r2SCAN run on Ru migration in bulk fcc Rh (remark: this method missed its lab check; not relaxed in its magnetic state) finished: sum of migration energy and any defect formation energy = 3.91 eV
PBEsol run on Mg diffusing along the Σ11 (113)[1-10] STGB of fcc Cu (remark: the same calculation in r2SCAN missed its lab check) finished: total activation energy for diffusion along [1-10] = 1.45 eV, total activation energy for diffusion along [33-2] = 1.81 eV, minimum activation energy over directions, referenced to bulk diffusion = -0.43 eV, activation enthalpy of s·δ·D_gb relative to volume diffusion, lowest-energy direction = -0.68 eV